DFT results

When trigonal intermetallic Rh$_{6}$FeIr (space group P$\bar{3}$m1, no. 164) is calculated with PBEsol, the net magnetic moment μ is 0.50 μB/atom.